First-principles data

Formula & Space group & Theory & V/N [A^3/atom] \\
\hline
NaCaTlSn & F-43m & r²SCAN & 27.7 \\
In2Ga6As7Sb & Cm, #8 & HSE & 24.9 \\
Au4Li3NaBr8 & R-3m, #166 & GGA-PBEsol & 27.7 \\
CdTiAlGa & Pmm2 & HSE & 16.8 \\